First-principles data

formula  symmetry  method  surface energy γ [J m⁻²]
SnTe$_{5}$(11$\bar{2}$3) surface  P$\bar{3}$m1  r²SCAN+rVV10  0.37